crystal & theory & remark & shortest adsorbate-surface W-W bond length [Å] & minimum adsorbate–surface Cl–W distance [Å] & minimum adsorbate–surface O–W distance [Å] & W–C bond length in the adsorbate [Å] & longest C–H bond in the adsorbed species [Å] & W–Cl bond length in the adsorbate [Å] \\
\hline
WO2(CH3)Cl adsorbed on W(110) & rev-vdW-DF2 & some starts fell apart, so it may be short-lived & 2.59 & 2.48 & 1.93 & 2.14 & 1.11 & 2.60 \\